First-principles data

(0001) surface of β-Si$_{3}$N$_{4}$ with NH$_{2}$ and NH coverages of 6.0 and 6.0 nm⁻², surface N atom (bonded to 2 H and Si, and to Al of the adsorbate; donating an H bond to N; 0.1 Å above the adsorbate-free surface's top heavy atom) beside intact adsorbed Al(NMe2)3, coverage = 0.67/nm2 by r2SCAN on r2SCAN+rVV10 geometries → N Bader charge (ground state) -1.72 e, final-state partial charge on N from Bader analysis, including the charge of the core hole -1.50 e